DFT results

[DD-r²SCAN] disilicon dinitride oxide (space group Cmc2_1, orthorhombic), Bi incorporated on the Si sublattice (BiSi), total magnetic moment 1 μB for q = 0 and 0 μB for q = -1 (remark: such values missed their lab check): FWHM at 0 K of the luminescence from electron capture by a centre of charge 0 = 0.49 eV, emission FWHM at 0 K for hole capture in charge state -1 = 0.51 eV
[DD-PBE0 on HSE06 geometries] monoclinic zirconia, N incorporated on the O sublattice adjacent to Ga incorporated on the Zr sublattice (NO–GaZr), q = -1, S = 1/2, 3-fold coordinated O site with a mean Zr–O distance of 2.09 Å, approximate C1 symmetry (remark: this charge is never the stable one): sum of Ga atomic spin populations = -0.01 electrons, sum of N atomic spin populations = 0.89 electrons, sum of O atomic spin populations = 0.13 electrons, sum of Zr atomic spin populations = -0.01 electrons